Computed values

| Compound | Space group | System | Functional | Result | experiment |
|---|---|---|---|---|---|
| FeO | C2/c, monoclinic | - | r²SCANh | net magnetization 0.00 μB per atom | - |
| HfTaN3 | Pnma, orthorhombic | - | hybrid DFT (HSE06) | formation energy -1.35 eV atom⁻¹ | - |
| Cu2CoTeO6 | I2_12_12_1, orthorhombic | - | r²SCAN+U | incompressibility 166 GPa | - |
| GaAl3Sb4 | P-43m, cubic | - | the study of doping limits (r²SCAN+rVV10, against HSE06's band edges) | E_CBM − E_pin for n-type doping -0.43 eV; p-type dopability limit above the valence band edge -0.56 eV | - |
| La2Ru | R-3m, rhombohedral | nonmagnetic calculation | DFT (r2SCAN) | formation energy -0.26 eV atom⁻¹ | - |
| (10-10) Ti3Pb surface | P6_3/mmc, hexagonal | - | DFT (r2SCAN) | work function φ 4.30 eV | - |
| Nb3Bi | Pm-3n | - | DFT (r2SCAN) | ρ_calc 10.56 g/cm3; energy above the convex hull of competing phases -5 meV atom⁻¹; cohesive energy 5.44 eV atom⁻¹; density of states at the Fermi energy 0.31 per eV per atom | - |
| BiIn11W12O48 | Cmmm | - | r²SCAN+U | calculated bandgap 1.84 eV | - |
| Ba5V5O14 | Cm, monoclinic | - | r²SCAN+rVV10 | ρ_calc 5.65 g/cm3; energy above the convex hull of competing phases -5 meV atom⁻¹; cohesive energy 6.19 eV atom⁻¹ | - |
| La3ScO6 | R-3, rhombohedral | - | hybrid DFT (HSE06) | calculated minimum vertical gap between the valence and conduction bands 5.64 eV; calculated band gap with SOC 5.62 eV | - |
| ilmenite LiNbO3 | - | - | hybrid DFT (HSE06) | formation energy -2.63 eV atom⁻¹ | LiNbO3 (hexagonal, R3c): formation enthalpy -1365.2 kJ/mol (298 K) |
| LiBa4CuO4(CO3)2 | I-42m, tetragonal | - | r²SCAN+U | formation energy -2.38 eV atom⁻¹ | - |
| Ni6O7 | P-1, triclinic | - | DFT (r2SCAN) | formation energy -1.10 eV atom⁻¹ | - |
| CaMg2Bi2 | P-3m1, trigonal | neutral V_Mg defect | DFT (r2SCAN) | vacancy-induced change in total magnetic moment 0.00 μB | - |
| ErCrF6 | P312, trigonal | - | r²SCAN+U | rigidity modulus 31 GPa; Young's modulus E 78 GPa | - |
| (310) Mg17Al12 surface | I-43m, cubic | - | DFT (r2SCAN) | surface energy γ 0.83 J m-2 | - |